Computed values

amorphous InGaZnO4 of low density (4.75 g/cm³), Ga atom (bonded to 4 O; 2.92 Å from the defect) at interstitial H (charge +1; as a hydroxyl; nearest metals In at 2.8 Å, In at 2.8 Å, Ga at 2.8 Å, In at 2.9 Å and Ga at 2.9 Å) by DFT-r2SCAN (remark: not checked against measurements; a learned potential made the glass; without the cell's charged background, about 0.2 eV higher per unit of positive charge; with the core hole its sign may differ) → Ga 1s binding energy shift in the initial-state approximation, relative to the Ga mean in the pristine film 0.33 eV, initial-state chemical shift of the Ga 1s XPS binding energy from the same atom's defect-free value 0.20 eV